Crystal & Symmetry & Case & Method & Remark & Electron work function [eV] \\
\hline
TaSn$_2$Se$_6$ & - & neutral Se on the Sn site in a sheet, 27 atoms/cell & vdW-DF3-opt2 & - & 5.37 \\
Y$_4$PtIn$_3$ & - & (110)-cut slab, thickness ≈ 10 Å, indices referred to the ordered cell, Lu substituted for the outermost Y & GGA-PBEsol & - & 3.75 \\
Hf$_2$CuGe & P2$_1$/m & (010)-oriented surface, 5.6 Å slab & r2SCAN+D3(BJ)-ATM & - & 3.86 \\
Zr2Pt2GaBi & I-42d & (110) surface, 4.5 Å film & r2SCAN+rVV10 & - & 3.92 \\
Pd2NiTe2 & Ibam & (010) surface, 5.6 Å film & r²SCAN & - & 4.61 \\
ordered AgBr$_{0.5}$Cl$_{1.5}$ & Pm & atomically thin sheet, 5-layer & rVV10 & doubtful & 7.00 \\
Ta$_2$AlC & R3m & (11$\bar{2}$0)-oriented surface, 9.2 Å slab & r2SCAN+D3(BJ)-ATM+SOC & - & 3.72 \\
La$_2$Pd$_2$Sn & P4/mbm & (100)-oriented surface, 15.6 Å slab & r2SCAN+SOC & - & 2.62 \\
MnCuGa & P-6m2 & (11-20) surface, 6.1 Å film & PBEsol+SOC & - & 4.63 \\
Ti2Cr2C3N & R-3m & (11-20) surface, 5.9 Å film & GGA-PBEsol & - & 4.14 \\
Sc$_2$SiSe & R$\bar{3}$m & (10$\bar{1}$0)-oriented surface, 10.9 Å slab & r²SCAN & - & 3.73 \\
Ag$_4$Al$_7$ & C2/m & (001)-oriented surface, 19.7 Å slab & r²SCAN & - & 4.35 \\